Relaxed structures from a DFT study of these cases:
- the reaction Sn(OCH3)3* + F* + CH3OH(g) → Sn(OCH3)4* + HF(g) at a top Sn atom (originally bonded to 5 O and 1 F) on fluorinated rutile SnO2(110), with 9.3 F per nm²
- the reaction Sn(OCH3)4* → Sn vacancy + Sn(OCH3)4(g) at a top Sn atom (originally bonded to 5 O and 1 F) on fluorinated rutile SnO2(110), with 9.3 F per nm²
- the reaction Sn* + 4 F* → Sn vacancy + SnF4(g) at a top Sn atom (originally bonded to 5 O and 1 F) on fluorinated rutile SnO2(110), with 9.3 F per nm²
- the reaction Sn* + 4 F* + 4 CH3OH(g) → Sn vacancy + Sn(OCH3)4(g) + 4 HF(g) at a top Sn atom (originally bonded to 5 O and 1 F) on fluorinated rutile SnO2(110), with 9.3 F per nm²
- the reaction Sn(OCH3)3* + F* + Si(CH3)3(OCH3)(g) → Sn(OCH3)4* + SiF(CH3)3(g) at a top Sn atom (originally bonded to 5 O and 1 F) on fluorinated rutile SnO2(110), with 9.3 F per nm²
- the reaction Sn* + 4 F* + 4 Si(CH3)3(OCH3)(g) → Sn vacancy + Sn(OCH3)4(g) + 4 SiF(CH3)3(g) at a top Sn atom (originally bonded to 5 O and 1 F) on fluorinated rutile SnO2(110), with 9.3 F per nm²
- a top Sn atom (originally bonded to 5 O and 1 F) carrying 3 OCH3 (the surface has 3 F fewer) on fluorinated rutile SnO2(110), with 9.3 F per nm²
- a top Sn atom (originally bonded to 5 O and 1 F) carrying 4 OCH3 (the surface has 4 F fewer) on fluorinated rutile SnO2(110), with 9.3 F per nm²

They can include metastable forms and reference structures, such as a clean host or a free molecule. Learned potentials proposed many of the starting structures, and made any amorphous part.

A slab (C4F20H12O88Sn48), relaxed in r2SCAN+rVV10 with the first 78 atoms held:
172
Lattice="11.7086 0 0 4.0184 10.9974 0 0 0 35" pbc="T T F"
F 2.622 1.834 6.001
F 5.241 3.667 6.001
F 7.865 5.499 6.001
F 10.487 7.33 6.001
F 13.108 9.16 6
F 4.019 10.996 6
F 7.162 0.92 6.77
F 9.783 2.751 6.77
F 12.404 4.586 6.769
F 3.317 6.419 6.77
F 5.939 8.251 6.77
F 8.559 10.085 6.769
Sn 11.705 0.003 7.896
Sn 2.618 1.837 7.897
Sn 5.239 3.67 7.898
Sn 7.86 5.502 7.898
Sn 10.481 7.336 7.897
Sn 13.102 9.168 7.897
O 9.626 0.187 8.003
O 4.697 1.655 8.011
O 12.247 2.02 8.004
O 7.318 3.487 8.01
O 3.159 3.853 8.006
O 9.939 5.321 8.011
O 5.781 5.686 8.006
O 12.56 7.154 8.012
O 8.402 7.519 8.005
O 3.473 8.987 8.01
O 11.023 9.352 8.005
O 6.094 10.82 8.011
Sn 5.851 0.004 8.1
Sn 8.472 1.837 8.101
Sn 11.093 3.67 8.098
Sn 13.714 5.503 8.1
Sn 4.627 7.336 8.1
Sn 7.248 9.169 8.099
O 7.161 0.921 9.353
O 9.782 2.755 9.352
O 12.402 4.587 9.352
O 3.316 6.42 9.352
O 5.937 8.254 9.352
O 8.558 10.087 9.352
O 11.704 0.006 9.982
O 2.617 1.838 9.983
O 5.239 3.671 9.983
O 7.86 5.503 9.983
O 10.481 7.336 9.983
O 13.102 9.17 9.983
Sn 1.308 0.92 11.277
Sn 3.929 2.753 11.277
Sn 6.55 4.586 11.278
Sn 9.171 6.419 11.278
Sn 11.792 8.252 11.277
Sn 14.413 10.085 11.277
O 9.217 0.772 11.363
Sn 7.162 0.921 11.416
O 5.106 1.071 11.364
O 11.839 2.604 11.364
Sn 9.783 2.753 11.415
O 7.727 2.903 11.363
O 2.751 4.437 11.364
Sn 12.404 4.586 11.414
O 10.348 4.736 11.364
O 5.373 6.27 11.362
Sn 3.317 6.42 11.415
O 12.969 6.569 11.362
O 7.994 8.103 11.363
Sn 5.938 8.252 11.415
O 3.882 8.402 11.363
O 10.614 9.936 11.362
Sn 8.559 10.085 11.415
O 6.503 10.235 11.362
O 11.706 0.004 12.594
O 2.618 1.837 12.595
O 5.239 3.671 12.595
O 7.86 5.504 12.595
O 10.482 7.336 12.595
O 13.102 9.169 12.594
O 7.15 0.915 13.399
O 9.766 2.742 13.449
O 12.407 4.584 13.458
O 3.315 6.412 13.46
O 5.945 8.258 13.458
O 8.579 10.102 13.466
Sn 2.615 1.842 14.626
Sn 5.249 3.666 14.643
Sn 7.851 5.512 14.64
Sn 10.485 7.325 14.635
Sn 13.101 9.177 14.649
Sn 4.019 10.994 14.636
O 9.671 0.146 14.675
O 4.654 1.703 14.71
O 12.27 1.985 14.689
O 7.292 3.545 14.683
Sn 11.081 3.659 14.74
O 3.183 3.828 14.734
O 9.908 5.344 14.692
O 5.794 5.658 14.699
O 12.543 7.181 14.706
O 8.428 7.489 14.697
O 3.457 9.011 14.693
O 11.049 9.292 14.702
O 6.077 10.856 14.7
Sn 5.897 0.03 14.801
Sn 8.425 1.804 14.755
Sn 13.707 5.503 14.782
Sn 4.631 7.341 14.769
Sn 7.266 9.182 14.758
O 7.168 0.937 16.014
O 9.761 2.733 16.021
O 12.379 4.559 16.079
O 3.318 6.423 16.074
O 5.967 8.246 16.075
O 8.565 10.114 16.068
O 2.589 1.859 16.712
O 5.253 3.692 16.744
O 7.835 5.524 16.723
O 10.474 7.277 16.705
O 13.128 9.176 16.722
O 4.044 10.993 16.71
Sn 3.87 2.838 17.909
Sn 11.769 8.274 17.947
Sn 1.307 0.911 17.973
Sn 9.656 2.646 18.021
Sn 6.58 4.568 18.022
Sn 9.17 6.392 17.968
O 12.897 6.589 18.029
O 3.888 8.463 18.038
Sn 14.412 10.121 17.995
O 11.794 2.552 18.142
O 2.736 4.464 18.112
O 5.369 6.222 18.137
Sn 3.267 6.489 18.131
O 8.035 8.08 18.137
Sn 5.956 8.262 18.149
Sn 8.655 10.063 18.102
O 6.559 10.277 18.099
Sn 12.338 4.574 18.162
O 10.261 4.671 18.154
O 4.946 1.162 18.312
O 10.6 9.783 18.278
O 9.446 0.757 18.448
O 7.768 3.066 18.401
F 2.54 1.932 19.314
F 10.503 7.175 19.32
F 13.167 9.068 19.303
F 4.204 10.894 19.348
F 7.825 5.663 19.363
O 5.243 3.518 19.495
F 3.175 6.606 20.045
F 12.391 4.555 20.082
F 5.971 8.266 20.076
Sn 5.697 1.309 20.185
O 8.744 10.446 20.17
H 5.132 5.4 20.432
C 4.841 4.375 20.64
O 7.567 1.309 20.666
H 3.761 4.327 20.754
H 9.695 8.794 21.022
H 11.808 10.246 21.016
H 7.912 8.849 21.168
C 8.83 9.435 21.194
C 8.008 0.214 21.478
H 5.339 3.991 21.524
H 9.092 0.309 21.555
H 3.056 0.677 21.707
O 4.86 1.741 21.896
H 2.89 2.433 21.906
C 3.479 1.558 22.197
H 8.924 9.935 22.159
H 7.572 0.257 22.481
H 3.404 1.429 23.278

A slab (C4F20H12O88Sn48), relaxed in r2SCAN+rVV10 with the first 78 atoms held:
172
Lattice="11.7086 0 0 4.0184 10.9974 0 0 0 35" pbc="T T F"
F 2.622 1.834 6.001
F 5.241 3.667 6.001
F 7.865 5.499 6.001
F 10.487 7.33 6.001
F 13.108 9.16 6
F 4.019 10.996 6
F 7.162 0.92 6.77
F 9.783 2.751 6.77
F 12.404 4.586 6.769
F 3.317 6.419 6.77
F 5.939 8.251 6.77
F 8.559 10.085 6.769
Sn 11.705 0.003 7.896
Sn 2.618 1.837 7.897
Sn 5.239 3.67 7.898
Sn 7.86 5.502 7.898
Sn 10.481 7.336 7.897
Sn 13.102 9.168 7.897
O 9.626 0.187 8.003
O 4.697 1.655 8.011
O 12.247 2.02 8.004
O 7.318 3.487 8.01
O 3.159 3.853 8.006
O 9.939 5.321 8.011
O 5.781 5.686 8.006
O 12.56 7.154 8.012
O 8.402 7.519 8.005
O 3.473 8.987 8.01
O 11.023 9.352 8.005
O 6.094 10.82 8.011
Sn 5.851 0.004 8.1
Sn 8.472 1.837 8.101
Sn 11.093 3.67 8.098
Sn 13.714 5.503 8.1
Sn 4.627 7.336 8.1
Sn 7.248 9.169 8.099
O 7.161 0.921 9.353
O 9.782 2.755 9.352
O 12.402 4.587 9.352
O 3.316 6.42 9.352
O 5.937 8.254 9.352
O 8.558 10.087 9.352
O 11.704 0.006 9.982
O 2.617 1.838 9.983
O 5.239 3.671 9.983
O 7.86 5.503 9.983
O 10.481 7.336 9.983
O 13.102 9.17 9.983
Sn 1.308 0.92 11.277
Sn 3.929 2.753 11.277
Sn 6.55 4.586 11.278
Sn 9.171 6.419 11.278
Sn 11.792 8.252 11.277
Sn 14.413 10.085 11.277
O 9.217 0.772 11.363
Sn 7.162 0.921 11.416
O 5.106 1.071 11.364
O 11.839 2.604 11.364
Sn 9.783 2.753 11.415
O 7.727 2.903 11.363
O 2.751 4.437 11.364
Sn 12.404 4.586 11.414
O 10.348 4.736 11.364
O 5.373 6.27 11.362
Sn 3.317 6.42 11.415
O 12.969 6.569 11.362
O 7.994 8.103 11.363
Sn 5.938 8.252 11.415
O 3.882 8.402 11.363
O 10.614 9.936 11.362
Sn 8.559 10.085 11.415
O 6.503 10.235 11.362
O 11.706 0.004 12.594
O 2.618 1.837 12.595
O 5.239 3.671 12.595
O 7.86 5.504 12.595
O 10.482 7.336 12.595
O 13.102 9.169 12.594
O 7.151 0.914 13.399
O 9.766 2.742 13.45
O 12.406 4.584 13.458
O 3.315 6.412 13.46
O 5.945 8.257 13.458
O 8.58 10.101 13.466
Sn 2.615 1.842 14.628
Sn 5.248 3.665 14.644
Sn 7.851 5.511 14.638
Sn 10.485 7.326 14.635
Sn 13.102 9.177 14.648
Sn 4.021 10.994 14.636
O 9.672 0.146 14.677
O 4.654 1.702 14.707
O 12.27 1.985 14.69
O 7.291 3.544 14.684
Sn 11.08 3.659 14.741
O 3.183 3.828 14.733
O 9.908 5.345 14.692
O 5.794 5.657 14.701
O 12.543 7.18 14.705
O 8.428 7.488 14.697
O 3.458 9.011 14.693
O 11.049 9.293 14.702
O 6.079 10.856 14.697
Sn 5.897 0.031 14.801
Sn 8.425 1.803 14.755
Sn 13.706 5.502 14.781
Sn 4.631 7.34 14.768
Sn 7.266 9.182 14.757
O 7.168 0.939 16.015
O 9.759 2.735 16.022
O 12.379 4.559 16.08
O 3.317 6.422 16.071
O 5.967 8.246 16.073
O 8.565 10.113 16.068
O 2.593 1.857 16.717
O 5.249 3.69 16.744
O 7.839 5.519 16.723
O 10.473 7.28 16.706
O 13.128 9.174 16.719
O 4.052 10.994 16.709
Sn 3.868 2.838 17.922
Sn 11.769 8.277 17.945
Sn 1.311 0.911 17.981
Sn 9.658 2.645 18.022
Sn 6.581 4.565 18.015
Sn 9.17 6.393 17.97
O 12.896 6.591 18.027
O 3.889 8.46 18.034
Sn 14.416 10.118 17.987
O 11.794 2.552 18.146
O 2.732 4.464 18.117
O 10.257 4.671 18.148
O 5.369 6.22 18.128
Sn 3.265 6.488 18.127
O 8.036 8.081 18.138
Sn 5.956 8.258 18.147
Sn 8.654 10.064 18.101
O 6.561 10.274 18.102
Sn 12.336 4.576 18.163
O 4.969 1.169 18.297
O 10.604 9.793 18.273
O 9.442 0.752 18.429
O 7.769 3.06 18.424
F 2.547 1.926 19.318
F 10.499 7.186 19.322
F 13.173 9.065 19.298
F 4.198 10.891 19.345
F 7.823 5.661 19.361
O 5.264 3.52 19.481
F 3.18 6.597 20.042
Sn 5.784 1.295 20.136
F 12.359 4.577 20.082
F 5.961 8.252 20.073
O 8.766 10.477 20.154
H 4.922 5.4 20.357
O 7.651 1.25 20.667
C 4.932 4.357 20.653
H 3.958 4.064 21.033
H 11.793 10.168 20.958
H 9.617 8.841 21.131
H 7.829 8.94 21.15
C 8.757 9.507 21.218
C 8.051 0.11 21.438
H 5.706 4.186 21.397
H 9.14 0.147 21.499
O 4.831 1.722 21.794
H 8.788 10.048 22.164
H 7.636 0.142 22.452
H 6.56 2.388 22.8
C 5.505 2.15 22.969
H 5.007 3.041 23.363
H 5.449 1.362 23.726

A slab (C4F20H12O88Sn48), relaxed in r2SCAN+rVV10 with the first 78 atoms held:
172
Lattice="11.7086 0 0 4.0184 10.9974 0 0 0 35" pbc="T T F"
F 2.622 1.834 6.001
F 5.241 3.667 6.001
F 7.865 5.499 6.001
F 10.487 7.33 6.001
F 13.108 9.16 6
F 4.019 10.996 6
F 7.162 0.92 6.77
F 9.783 2.751 6.77
F 12.404 4.586 6.769
F 3.317 6.419 6.77
F 5.939 8.251 6.77
F 8.559 10.085 6.769
Sn 11.705 0.003 7.896
Sn 2.618 1.837 7.897
Sn 5.239 3.67 7.898
Sn 7.86 5.502 7.898
Sn 10.481 7.336 7.897
Sn 13.102 9.168 7.897
O 9.626 0.187 8.003
O 4.697 1.655 8.011
O 12.247 2.02 8.004
O 7.318 3.487 8.01
O 3.159 3.853 8.006
O 9.939 5.321 8.011
O 5.781 5.686 8.006
O 12.56 7.154 8.012
O 8.402 7.519 8.005
O 3.473 8.987 8.01
O 11.023 9.352 8.005
O 6.094 10.82 8.011
Sn 5.851 0.004 8.1
Sn 8.472 1.837 8.101
Sn 11.093 3.67 8.098
Sn 13.714 5.503 8.1
Sn 4.627 7.336 8.1
Sn 7.248 9.169 8.099
O 7.161 0.921 9.353
O 9.782 2.755 9.352
O 12.402 4.587 9.352
O 3.316 6.42 9.352
O 5.937 8.254 9.352
O 8.558 10.087 9.352
O 11.704 0.006 9.982
O 2.617 1.838 9.983
O 5.239 3.671 9.983
O 7.86 5.503 9.983
O 10.481 7.336 9.983
O 13.102 9.17 9.983
Sn 1.308 0.92 11.277
Sn 3.929 2.753 11.277
Sn 6.55 4.586 11.278
Sn 9.171 6.419 11.278
Sn 11.792 8.252 11.277
Sn 14.413 10.085 11.277
O 9.217 0.772 11.363
Sn 7.162 0.921 11.416
O 5.106 1.071 11.364
O 11.839 2.604 11.364
Sn 9.783 2.753 11.415
O 7.727 2.903 11.363
O 2.751 4.437 11.364
Sn 12.404 4.586 11.414
O 10.348 4.736 11.364
O 5.373 6.27 11.362
Sn 3.317 6.42 11.415
O 12.969 6.569 11.362
O 7.994 8.103 11.363
Sn 5.938 8.252 11.415
O 3.882 8.402 11.363
O 10.614 9.936 11.362
Sn 8.559 10.085 11.415
O 6.503 10.235 11.362
O 11.706 0.004 12.594
O 2.618 1.837 12.595
O 5.239 3.671 12.595
O 7.86 5.504 12.595
O 10.482 7.336 12.595
O 13.102 9.169 12.594
O 7.152 0.909 13.399
O 9.769 2.738 13.446
O 12.413 4.583 13.456
O 3.318 6.41 13.46
O 5.948 8.256 13.459
O 8.581 10.097 13.469
Sn 2.616 1.842 14.627
Sn 5.252 3.661 14.647
Sn 7.85 5.507 14.643
Sn 10.485 7.326 14.635
Sn 13.101 9.174 14.649
Sn 4.021 10.993 14.633
O 9.671 0.144 14.679
O 4.656 1.7 14.701
Sn 8.425 1.8 14.75
O 12.271 1.985 14.691
O 7.293 3.54 14.673
Sn 11.083 3.661 14.733
O 3.188 3.828 14.745
O 9.908 5.345 14.689
O 5.793 5.652 14.707
O 12.543 7.179 14.7
O 8.427 7.486 14.71
O 3.458 9.01 14.692
O 11.049 9.293 14.702
O 6.079 10.855 14.695
Sn 5.897 0.029 14.801
Sn 13.709 5.503 14.782
Sn 4.633 7.339 14.767
Sn 7.267 9.182 14.764
O 7.163 0.945 16.014
O 9.754 2.745 16.007
O 12.378 4.563 16.074
O 3.318 6.427 16.072
O 5.965 8.244 16.074
O 8.566 10.124 16.077
O 2.602 1.85 16.711
O 7.837 5.489 16.731
O 10.476 7.283 16.705
O 13.122 9.17 16.721
O 4.052 10.986 16.702
O 5.277 3.654 16.759
Sn 3.861 2.846 17.919
Sn 1.309 0.906 17.969
Sn 9.676 2.658 18
Sn 9.168 6.389 17.96
O 12.9 6.598 18.036
Sn 11.764 8.277 17.957
O 3.891 8.457 18.042
Sn 14.416 10.114 17.979
O 11.795 2.555 18.123
O 2.728 4.471 18.095
Sn 6.589 4.538 18.054
O 10.269 4.68 18.136
O 5.375 6.207 18.126
Sn 3.273 6.486 18.13
O 8.035 8.076 18.12
Sn 5.959 8.249 18.147
Sn 8.654 10.058 18.114
O 6.555 10.267 18.098
Sn 12.339 4.583 18.158
O 10.595 9.785 18.301
O 9.444 0.76 18.384
O 4.89 1.155 18.424
O 7.814 3.07 18.496
F 2.498 1.952 19.303
F 10.494 7.175 19.319
F 13.164 9.091 19.305
F 4.185 10.898 19.336
F 7.827 5.678 19.369
O 5.215 3.547 19.507
F 3.188 6.582 20.045
F 12.367 4.564 20.076
F 5.984 8.231 20.073
O 8.645 10.352 20.21
H 8.145 0.173 20.285
Sn 5.296 1.295 20.396
H 5.147 5.443 20.423
C 4.925 4.41 20.674
H 8.846 1.664 20.932
H 3.876 4.312 20.937
H 8.096 8.547 21.029
C 8.17 0.834 21.148
H 9.846 8.926 21.149
C 8.834 9.328 21.207
O 6.881 1.357 21.488
H 5.57 4.071 21.484
O 3.929 1.837 21.661
H 8.538 0.29 22.02
H 8.657 9.771 22.188
C 4.219 2.156 23.02
H 4.137 3.236 23.177
H 5.213 1.83 23.336
H 3.468 1.66 23.638

A slab (C4F20H12O88Sn48), relaxed in r2SCAN+rVV10 with the first 78 atoms held:
172
Lattice="11.7086 0 0 4.0184 10.9974 0 0 0 35" pbc="T T F"
F 2.622 1.834 6.001
F 5.241 3.667 6.001
F 7.865 5.499 6.001
F 10.487 7.33 6.001
F 13.108 9.16 6
F 4.019 10.996 6
F 7.162 0.92 6.77
F 9.783 2.751 6.77
F 12.404 4.586 6.769
F 3.317 6.419 6.77
F 5.939 8.251 6.77
F 8.559 10.085 6.769
Sn 11.705 0.003 7.896
Sn 2.618 1.837 7.897
Sn 5.239 3.67 7.898
Sn 7.86 5.502 7.898
Sn 10.481 7.336 7.897
Sn 13.102 9.168 7.897
O 9.626 0.187 8.003
O 4.697 1.655 8.011
O 12.247 2.02 8.004
O 7.318 3.487 8.01
O 3.159 3.853 8.006
O 9.939 5.321 8.011
O 5.781 5.686 8.006
O 12.56 7.154 8.012
O 8.402 7.519 8.005
O 3.473 8.987 8.01
O 11.023 9.352 8.005
O 6.094 10.82 8.011
Sn 5.851 0.004 8.1
Sn 8.472 1.837 8.101
Sn 11.093 3.67 8.098
Sn 13.714 5.503 8.1
Sn 4.627 7.336 8.1
Sn 7.248 9.169 8.099
O 7.161 0.921 9.353
O 9.782 2.755 9.352
O 12.402 4.587 9.352
O 3.316 6.42 9.352
O 5.937 8.254 9.352
O 8.558 10.087 9.352
O 11.704 0.006 9.982
O 2.617 1.838 9.983
O 5.239 3.671 9.983
O 7.86 5.503 9.983
O 10.481 7.336 9.983
O 13.102 9.17 9.983
Sn 1.308 0.92 11.277
Sn 3.929 2.753 11.277
Sn 6.55 4.586 11.278
Sn 9.171 6.419 11.278
Sn 11.792 8.252 11.277
Sn 14.413 10.085 11.277
O 9.217 0.772 11.363
Sn 7.162 0.921 11.416
O 5.106 1.071 11.364
O 11.839 2.604 11.364
Sn 9.783 2.753 11.415
O 7.727 2.903 11.363
O 2.751 4.437 11.364
Sn 12.404 4.586 11.414
O 10.348 4.736 11.364
O 5.373 6.27 11.362
Sn 3.317 6.42 11.415
O 12.969 6.569 11.362
O 7.994 8.103 11.363
Sn 5.938 8.252 11.415
O 3.882 8.402 11.363
O 10.614 9.936 11.362
Sn 8.559 10.085 11.415
O 6.503 10.235 11.362
O 11.706 0.004 12.594
O 2.618 1.837 12.595
O 5.239 3.671 12.595
O 7.86 5.504 12.595
O 10.482 7.336 12.595
O 13.102 9.169 12.594
O 7.172 0.919 13.396
O 9.77 2.734 13.457
O 12.406 4.581 13.457
O 3.322 6.412 13.463
O 5.939 8.248 13.458
O 8.579 10.088 13.452
Sn 2.62 1.843 14.632
Sn 5.244 3.664 14.648
Sn 7.855 5.498 14.637
Sn 10.488 7.326 14.636
Sn 4.027 10.988 14.636
O 9.678 0.144 14.697
O 4.658 1.698 14.677
O 12.274 1.982 14.717
O 7.289 3.536 14.682
Sn 11.081 3.66 14.742
O 3.181 3.826 14.72
O 9.911 5.349 14.693
O 5.799 5.657 14.719
O 12.545 7.178 14.699
O 8.426 7.48 14.713
O 3.453 9.007 14.7
Sn 7.261 9.172 14.739
Sn 13.097 9.176 14.654
O 11.045 9.292 14.684
O 6.086 10.855 14.681
Sn 5.9 0.035 14.755
Sn 8.432 1.8 14.784
Sn 13.71 5.501 14.779
Sn 4.63 7.338 14.782
O 7.152 0.913 16.007
O 9.743 2.78 16.033
O 8.573 10.113 16.024
O 12.382 4.565 16.075
O 3.318 6.418 16.079
O 5.968 8.268 16.081
O 2.647 1.825 16.726
O 5.235 3.675 16.741
O 7.852 5.48 16.731
O 10.483 7.302 16.713
O 13.093 9.162 16.731
O 4.096 10.945 16.706
Sn 1.316 0.92 17.961
Sn 9.697 2.673 18.043
Sn 3.922 2.765 17.988
Sn 6.541 4.591 18.003
Sn 9.17 6.411 17.96
O 12.909 6.581 18.044
Sn 11.767 8.267 17.997
O 3.893 8.456 18.046
Sn 8.671 10.13 18.018
Sn 14.413 10.105 17.976
O 11.819 2.557 18.111
O 2.757 4.425 18.11
O 10.259 4.68 18.118
O 5.383 6.257 18.122
Sn 3.283 6.464 18.14
O 8.046 8.109 18.121
O 9.41 0.762 18.184
Sn 12.367 4.571 18.155
Sn 5.966 8.28 18.162
O 6.607 10.305 18.155
O 5.091 1.122 18.332
O 7.646 2.901 18.283
O 10.539 9.737 18.406
F 2.536 1.906 19.324
F 7.847 5.586 19.326
F 10.505 7.142 19.333
F 13.199 9.038 19.298
F 4.164 10.93 19.325
O 5.269 3.604 19.416
Sn 6.644 1.669 19.814
F 12.335 4.542 20.074
F 3.219 6.553 20.051
F 6.002 8.305 20.08
H 9.46 2.977 20.174
O 7.937 0.273 20.321
H 8.937 10.276 20.41
C 4.808 4.237 20.679
H 3.722 4.278 20.66
H 5.213 5.245 20.717
H 3.429 0.201 20.792
O 7.503 3.094 20.973
C 4.472 0.054 21.086
O 5.185 1.254 21.114
C 8.855 3.031 21.163
H 11.06 9.628 21.246
H 5.17 3.627 21.497
C 11.688 10.495 21.479
H 9.229 3.951 21.621
H 9.207 2.144 21.7
H 12.652 10.125 21.837
H 8.511 10.567 22.069
H 7.192 0.069 22.281

A slab (C4F20H12O88Sn48), relaxed in r2SCAN+rVV10 with the first 78 atoms held:
172
Lattice="11.7086 0 0 4.0184 10.9974 0 0 0 35" pbc="T T F"
F 2.622 1.834 6.001
F 5.241 3.667 6.001
F 7.865 5.499 6.001
F 10.487 7.33 6.001
F 13.108 9.16 6
F 4.019 10.996 6
F 7.162 0.92 6.77
F 9.783 2.751 6.77
F 12.404 4.586 6.769
F 3.317 6.419 6.77
F 5.939 8.251 6.77
F 8.559 10.085 6.769
Sn 11.705 0.003 7.896
Sn 2.618 1.837 7.897
Sn 5.239 3.67 7.898
Sn 7.86 5.502 7.898
Sn 10.481 7.336 7.897
Sn 13.102 9.168 7.897
O 9.626 0.187 8.003
O 4.697 1.655 8.011
O 12.247 2.02 8.004
O 7.318 3.487 8.01
O 3.159 3.853 8.006
O 9.939 5.321 8.011
O 5.781 5.686 8.006
O 12.56 7.154 8.012
O 8.402 7.519 8.005
O 3.473 8.987 8.01
O 11.023 9.352 8.005
O 6.094 10.82 8.011
Sn 5.851 0.004 8.1
Sn 8.472 1.837 8.101
Sn 11.093 3.67 8.098
Sn 13.714 5.503 8.1
Sn 4.627 7.336 8.1
Sn 7.248 9.169 8.099
O 7.161 0.921 9.353
O 9.782 2.755 9.352
O 12.402 4.587 9.352
O 3.316 6.42 9.352
O 5.937 8.254 9.352
O 8.558 10.087 9.352
O 11.704 0.006 9.982
O 2.617 1.838 9.983
O 5.239 3.671 9.983
O 7.86 5.503 9.983
O 10.481 7.336 9.983
O 13.102 9.17 9.983
Sn 1.308 0.92 11.277
Sn 3.929 2.753 11.277
Sn 6.55 4.586 11.278
Sn 9.171 6.419 11.278
Sn 11.792 8.252 11.277
Sn 14.413 10.085 11.277
O 9.217 0.772 11.363
Sn 7.162 0.921 11.416
O 5.106 1.071 11.364
O 11.839 2.604 11.364
Sn 9.783 2.753 11.415
O 7.727 2.903 11.363
O 2.751 4.437 11.364
Sn 12.404 4.586 11.414
O 10.348 4.736 11.364
O 5.373 6.27 11.362
Sn 3.317 6.42 11.415
O 12.969 6.569 11.362
O 7.994 8.103 11.363
Sn 5.938 8.252 11.415
O 3.882 8.402 11.363
O 10.614 9.936 11.362
Sn 8.559 10.085 11.415
O 6.503 10.235 11.362
O 11.706 0.004 12.594
O 2.618 1.837 12.595
O 5.239 3.671 12.595
O 7.86 5.504 12.595
O 10.482 7.336 12.595
O 13.102 9.169 12.594
O 7.159 0.912 13.4
O 9.78 2.713 13.453
O 12.419 4.564 13.459
O 3.33 6.395 13.459
O 5.944 8.257 13.457
O 8.583 10.096 13.471
Sn 2.617 1.839 14.629
Sn 5.257 3.666 14.638
O 9.914 5.335 14.64
Sn 10.486 7.321 14.624
Sn 13.095 9.16 14.648
Sn 4.025 10.981 14.633
O 9.672 0.131 14.716
O 4.658 1.703 14.692
O 12.267 1.974 14.716
O 7.302 3.544 14.679
Sn 11.079 3.655 14.739
O 3.188 3.822 14.745
Sn 7.871 5.505 14.656
O 5.817 5.661 14.729
O 12.551 7.166 14.668
O 8.422 7.486 14.701
O 3.452 9 14.691
O 11.047 9.298 14.683
O 6.084 10.853 14.678
Sn 5.897 0.033 14.795
Sn 8.432 1.797 14.759
Sn 13.709 5.493 14.786
Sn 4.637 7.336 14.765
Sn 7.267 9.178 14.757
O 7.148 0.966 16.012
O 9.722 2.785 16.031
O 12.373 4.537 16.086
O 3.336 6.409 16.064
O 5.954 8.278 16.078
O 8.545 10.145 16.08
O 10.497 7.234 16.646
O 2.621 1.82 16.718
O 5.284 3.692 16.726
O 13.11 9.072 16.725
O 4.093 10.934 16.701
O 7.931 5.488 16.777
F 10.659 9.832 17.759
Sn 3.909 2.814 17.913
Sn 14.401 10.077 17.937
Sn 1.3 0.91 17.973
Sn 9.654 2.625 18.027
Sn 6.592 4.596 17.997
O 12.976 6.488 17.997
Sn 11.802 8.113 17.968
O 9.353 0.713 18.122
O 11.783 2.513 18.142
O 2.76 4.415 18.097
O 5.399 6.25 18.096
Sn 3.313 6.436 18.12
Sn 9.239 6.446 18.076
O 8.034 8.146 18.095
O 3.884 8.443 18.059
Sn 8.617 10.127 18.101
O 5.089 1.191 18.217
Sn 12.348 4.527 18.174
O 10.243 4.603 18.226
Sn 5.959 8.276 18.152
O 6.556 10.309 18.201
O 7.667 2.937 18.524
F 2.578 1.9 19.296
O 10.525 7.361 19.273
F 13.072 9.139 19.275
F 4.102 10.923 19.32
O 5.275 3.634 19.401
F 7.806 5.621 19.37
Sn 6.409 1.477 19.766
O 9.406 10.432 19.948
F 3.199 6.59 20.03
F 12.448 4.469 20.088
F 6.008 8.25 20.077
O 8.184 1.175 20.518
H 5.258 5.443 20.468
C 4.91 4.422 20.599
H 3.828 4.429 20.695
H 9.919 8.698 20.981
C 9.269 9.564 21.095
H 8.23 9.24 21.182
H 3.779 0.73 21.329
H 5.386 3.944 21.448
H 12.116 10.258 21.367
O 5.599 1.756 21.542
C 8.343 0.293 21.63
H 3.633 2.448 21.717
H 9.401 0.332 21.898
C 4.237 1.552 21.883
H 9.545 10.145 21.975
H 7.742 0.611 22.484
H 4.204 1.311 22.949
